GGA-PBEsol predicts that the (100) surface of NbRhAu in I4mm (8.4 Å film) has a DOS near EF (about ±0.2 eV) of 0.898 states/eV per atom.

HISS predicts that Rh4CuAl5 in P4/mmm, No. 123 has a DOS near EF (about ±0.2 eV) of 0.166 states/eV per atom.

HSEsol gives a (110)-oriented Sr2CaMg3 surface in P4/mmm, No. 123 (5.7 Å thick film) a DOS near EF (about ±0.2 eV) of 0.814 states/eV per atom.

HSE predicts that Ti4C2AsP in P-6m2 has a DOS near EF (about ±0.2 eV) of 0.494 states/eV per atom.

GGA-PBEsol predicts that V5GaAl2 in I4/mmm, No. 139 has a DOS near EF (about ±0.2 eV) of 0.864 states/eV per atom.

GGA-PBEsol predicts that a (101)-oriented tetragonal U3Si surface (7.3 Å thick film) has a DOS near EF (about ±0.2 eV) of 2.873 states/eV per atom.

HSE gives the (110) surface of ZrCu2In in Fm-3m (4.5 Å film) a DOS near EF (about ±0.2 eV) of 0.557 states/eV per atom.

DFT-LDA predicts that marcasite-type NiSe2 in Pnnm, No. 58 has a DOS near EF (about ±0.2 eV) of 0.596 states/eV per atom.

HSE predicts that a (110)-oriented Ti2CO surface in I41/amd, No. 141 (7.5 Å thick film) has a DOS near EF (about ±0.2 eV) of 0.234 states/eV per atom.

GGA-PBEsol predicts that a (0001)-oriented NbMo3 surface in R-3m, No. 166 (5.5 Å thick film) has a DOS near EF (about ±0.2 eV) of 1.129 states/eV per atom.

GGA-PBEsol predicts that PdPtGe in I-4m2, No. 119 has a DOS near EF (about ±0.2 eV) of 0.276 states/eV per atom, an average Fermi velocity of 9.803 10⁵ m/s, a Hill shear modulus of 44.82 GPa, an E_Hill of 124.3 GPa, an elastic constant C11 of 226.3 GPa and an elastic constant C12 of 178.1 GPa.

HSE12s gives a (101)-oriented Mo4BSi surface in P4/mcc, No. 124 (9.2 Å thick film) a DOS near EF (about ±0.2 eV) of 0.367 states/eV per atom.

BLYP predicts that a (110)-oriented Si2C surface in I41/amd, No. 141 (8.0 Å thick film) has a DOS near EF (about ±0.2 eV) of 0.178 states/eV per atom.

DFT-LDA predicts that a (11-20)-oriented NiAl6 surface in R-3, No. 148 (11.0 Å thick film) has a DOS near EF (about ±0.2 eV) of 0.386 states/eV per atom.

vdW-DF3-opt2 predicts that a (101)-oriented Hf4NiSn surface in P4/mcc, No. 124 (4.2 Å thick film) has a DOS near EF (about ±0.2 eV) of 1.004 states/eV per atom.

r²SCAN gives a (110)-oriented CrFeSb4 surface in P2/m, No. 10 (11.1 Å thick film) a DOS near EF (about ±0.2 eV) of 0.339 states/eV per atom, a spin polarisation near the Fermi level of -11.51 % and a largest atomic spin magnetic moment of 3.669 μB.